amorphous InGaZnO4 (a-InGaZnO4), O atom (bonded to 2 In and 1 Ga at 1.85 to 2.22 Å), pristine structure from quench run 8 / LAK on r2SCAN geometries (remark: such values missed their lab check; a learned potential made the glass) / ¹⁷O quadrupole coupling constant (C_Q): 4.83 MHz
amorphous indium gallium oxide with an atomic In:Ga ratio of 3:1, O atom (bonded to 2 In and 1 Ga; 2.53 Å from the defect) at interstitial H (charge -1; as a hydroxyl; nearest metals In at 2.6 Å, In at 2.6 Å, In at 3.2 Å, Ga at 3.2 Å and In at 3.3 Å) / HSE06 on r2SCAN geometries (remark: such values missed their lab check; a learned potential made the glass; it may ionize in a larger cell; metals trap two of the electrons, and in HSE06 such forms are almost never as stable as charge +1; the sign means little, as η is near 1) / ¹⁷O quadrupole coupling constant (C_Q): 4.50 MHz
amorphous In-Ga oxide (In:Ga = 1:2), O atom (bonded to 2 In and 2 Ga; 2.91 Å from the defect) at an O vacancy holding one H (charge +1; as H on metal; the missing O was bonded to 2 In and 2 Ga; nearest metals Ga at 1.8 Å, Ga at 2.2 Å, In at 2.3 Å, In at 2.7 Å and Ga at 3.5 Å) / LAK on r2SCAN geometries (remark: such values missed their lab check; a learned potential made the glass; includes a lasting rearrangement of the glass) / ¹⁷O quadrupole coupling constant (C_Q): -2.82 MHz
a-InGaZnO (In:Ga:Zn = 2:2:1), O atom (bonded to 1 In, 1 Ga and 2 Zn at 1.87 to 2.21 Å), pristine structure from quench run 1 / r²SCAN (remark: such values missed their lab check; a learned potential made the glass) / ¹⁷O quadrupole coupling constant (C_Q): 3.35 MHz / asymmetry ηQ of the quadrupole coupling tensor: 0.39
amorphous indium zinc oxide with an atomic In:Zn ratio of 1:3, O atom (bonded to 4 Zn; 2.57 Å from the defect) at an O vacancy (charge +2; the missing O was bonded to 4 Zn; nearest metals Zn at 2.4 Å, Zn at 2.5 Å, Zn at 2.5 Å, Zn at 2.6 Å and Zn at 2.8 Å) / HSE06 on r2SCAN geometries (remark: such values missed their lab check; a learned potential made the glass; the sign means little, as η is near 1) / ¹⁷O quadrupole coupling constant (C_Q): 2.62 MHz
a-InGaZnO (In:Ga:Zn = 3:1:1), O atom (bonded to 2 In and 1 Ga; to 3 In and 1 Ga without the defect; 2.41 Å from the defect) at an O vacancy (charge +2; the missing O was bonded to 4 In; nearest metals In at 2.4 Å, Ga at 2.4 Å, In at 2.6 Å, In at 2.7 Å and In at 2.7 Å) / HSE06 on r2SCAN geometries (remark: such values missed their lab check; a learned potential made the glass; the structure isn't a minimum in HSE06) / ¹⁷O quadrupole coupling constant (C_Q): 1.47 MHz
a-InGaZnO (In:Ga:Zn = 1:2:1), O atom (bonded to 1 In and 2 Ga; 3.36 Å from the defect) at an O vacancy (charge 0; the missing O was bonded to 3 In and 1 Ga; nearest metals In at 1.3 Å, Ga at 2.0 Å, In at 2.4 Å, In at 2.5 Å and Zn at 3.1 Å) / r²SCAN (remark: such values missed their lab check; a learned potential made the glass) / ¹⁷O quadrupole coupling constant (C_Q): 5.06 MHz / asymmetry ηQ of the quadrupole coupling tensor: 0.74
amorphous indium zinc oxide with an atomic In:Zn ratio of 5:1, O atom (bonded to 4 In at 2.13 to 2.33 Å), pristine structure from quench run 1 / LAK on r2SCAN geometries (remark: such values missed their lab check; a learned potential made the glass) / ¹⁷O quadrupole coupling constant (C_Q): 2.77 MHz
amorphous In-Ga oxide (In:Ga = 1:1), O atom (bonded to 2 In and 1 Ga; to 3 In and 1 Ga without the defect; 3.62 Å from the defect) at interstitial H (charge +1; as a hydroxyl; nearest metals Ga at 2.4 Å, In at 2.7 Å, In at 2.8 Å, Ga at 3.1 Å and Ga at 3.3 Å) / r²SCAN (remark: such values missed their lab check; a learned potential made the glass) / ¹⁷O quadrupole coupling constant (C_Q): 4.89 MHz / asymmetry ηQ of the quadrupole coupling tensor: 0.77
amorphous Ga-Zn oxide (Ga:Zn = 5:1), O atom (bonded to 3 Ga; to 2 Ga without the defect; 2.62 Å from the defect) at an O vacancy holding one H (charge +1; as H on metal; the missing O was bonded to 3 Ga; nearest metals Ga at 1.8 Å, Ga at 2.0 Å, Ga at 2.0 Å, Zn at 3.2 Å and Ga at 3.4 Å) / r²SCAN (remark: such values missed their lab check; a learned potential made the glass; includes a lasting rearrangement of the glass) / ¹⁷O quadrupole coupling constant (C_Q): 5.22 MHz / asymmetry ηQ of the quadrupole coupling tensor: 0.21
a-InGaZnO (In:Ga:Zn = 2:1:1), O atom (bonded to 4 In; 2.61 Å from the defect) at an O vacancy holding one H (charge -1; as H on metal; the missing O was bonded to 3 In and 1 Ga; nearest metals In at 1.8 Å, In at 2.4 Å, Ga at 2.6 Å, In at 3.5 Å and In at 3.6 Å) / r²SCAN (remark: such values missed their lab check; a learned potential made the glass; it may ionize in a larger cell; metals trap two of the electrons, and in HSE06 such forms are almost never as stable as charge +1; includes a lasting rearrangement of the glass) / ¹⁷O quadrupole coupling constant (C_Q): 2.80 MHz / asymmetry ηQ of the quadrupole coupling tensor: 0.13
a-InGaZnO (In:Ga:Zn = 3:1:2), O atom (bonded to 4 In; 3.34 Å from the defect) at an O vacancy holding one H (charge -1; as H on metal; the missing O was bonded to 3 In and 1 Zn; nearest metals Zn at 1.7 Å, In at 2.1 Å, In at 2.4 Å, In at 2.5 Å and In at 3.5 Å) / r²SCAN (remark: such values missed their lab check; a learned potential made the glass; it may ionize in a larger cell; metals trap two of the electrons, and in HSE06 such forms are almost never as stable as charge +1) / ¹⁷O quadrupole coupling constant (C_Q): -1.71 MHz / asymmetry ηQ of the quadrupole coupling tensor: 0.39
amorphous indium zinc oxide with an atomic In:Zn ratio of 1:1, O atom (bonded to 2 In and 1 Zn at 1.87 to 2.13 Å), pristine structure from quench run 4 / r2SCAN with semicore states (remark: such values missed their lab check; a learned potential made the glass) / ¹⁷O quadrupole coupling constant (C_Q): 3.13 MHz
a-InGaZnO (In:Ga:Zn = 1:1:2), O atom (bonded to 2 In and 2 Ga; 2.79 Å from the defect) at an O vacancy (charge 0; the missing O was bonded to 1 Ga and 3 Zn; nearest metals Ga at 1.4 Å, Zn at 1.7 Å, Zn at 2.0 Å, Zn at 2.2 Å and In at 2.9 Å) / LAK on r2SCAN geometries (remark: such values missed their lab check; a learned potential made the glass) / ¹⁷O quadrupole coupling constant (C_Q): -1.23 MHz
a-InGaZnO (In:Ga:Zn = 2:1:2), O atom (bonded to 1 Ga and 3 Zn; 2.95 Å from the defect) at an O vacancy holding one H (charge +1; as H on metal; the missing O was bonded to 1 In, 1 Ga and 2 Zn; nearest metals Zn at 2.0 Å, Zn at 2.0 Å, Ga at 2.2 Å, In at 2.9 Å and Zn at 3.1 Å) / LAK on r2SCAN geometries (remark: such values missed their lab check; a learned potential made the glass; includes a lasting rearrangement of the glass) / ¹⁷O quadrupole coupling constant (C_Q): -2.18 MHz
a-InGaZnO (In:Ga:Zn = 1:3:6), O atom (neighbours Zn at 1.86 Å (which has 3 O), Zn at 2.00 Å (4 O), Zn at 2.03 Å (4 O), In at 2.17 Å (5 O); 2.91 Å from the defect) at an O vacancy holding one H (charge +1; as H on metal; the missing O was bonded to 1 In and 2 Zn; nearest metals Zn at 1.9 Å, In at 2.1 Å, Zn at 2.4 Å, Zn at 3.0 Å and Zn at 3.0 Å) / LAK on r2SCAN geometries (remark: such values missed their lab check; a learned potential made the glass) / ¹⁷O quadrupole coupling constant (C_Q): -1.76 MHz / asymmetry ηQ of the quadrupole coupling tensor: 0.66